Computed values

HSE06 gives the (0001) surface of 2H-WTe2 in P63/mmc (ending in Te over W, from the bulk band edges) an electron affinity of 3.64 eV. r²SCAN+U predicts that a (100) slab of FeNbO4 in C2/m (terminated by O over Nb, from the bulk band edges) has an electron affinity of 6.77 eV. HSE06 predicts that the (11-20) surface of CuCrO2 in P63/mmc (ending in CuCrO2 over CuCrO2, from the bulk band edges) has an electron affinity of 2.00 eV. r²SCAN+rVV10 predicts that a (110) slab of Tl2Au2P2Se6 in C2/m (terminated by Se over Tl, from the bulk band edges) has an electron affinity of 4.19 eV. r2SCAN gives the (10-1) surface of CaBi2O4 in C2/m (ending in O over O and Bi, from the bulk band edges) an electron affinity of 4.09 eV. r²SCAN+rVV10 gives a (11-1) slab of Ag2Ga2Te3S in C2 (terminated by AgTe over Ga, from the bulk band edges) an electron affinity of 4.40 eV. HSE06 predicts that a (001) slab of BaSi2O5 in C2/c (terminated by half a plane of Ba over O, from the bulk band edges) has an electron affinity of -0.58 eV. HSE06 predicts that a (110) slab of Ag2AlBS4 in I-4 (terminated by S over AgAl, from the bulk band edges) has an electron affinity of 3.28 eV.